Formula  Symmetry  System  Theory  Remark  Result
ordered GaP₀.₆As₀.₄  C2, No. 5  -  r²SCAN  -  volume 21 Å³/atom
FeNi₆Sb  Cmmm, No. 65  -  LDA  -  theoretical band gap 0.0 eV
BaCa₂I₆  R3̄m, No. 166  -  HSE06  -  theoretical minimum direct energy gap 4.558 eV
CsF₆HgNa  P312, No. 149  -  PBEsol  doubtful: two programs disagree under PBEsol  lowest zone-center optical phonon frequency (negative if imaginary) 16.65 cm^-1
Br₂GaI  P1̄, No. 2  -  HSE06+D3  -  cell length a 7.072 Å; lattice constant b 7.316 Å; unit-cell parameter c 7.769 Å; ρ_calc 3.823 g cm⁻³; avg. NN distance r_NN 2.371 Å; smallest first-neighbour distance of gallium 2.276 Å
Br₂Cs₃N₆Rb  P4, No. 75  on the lattice of Cs3RbN6I2  r²SCAN  -  avg. NN distance r_NN 2.327 Å; mean distance d_avg of the 18 nearest atoms from the Br site 4.187 Å
Ca₂GaNiPt  Imm2, No. 44  at 1.5 GPa  PBEsol  without LO-TO splitting  top zone-centre optical mode 240 cm^-1
Ge₃Si₅Ti₂W₂  P4mm, No. 99  -  SevenNet-l3i5 (machine-learned potential)  -  E_f -0.3 eV atom⁻¹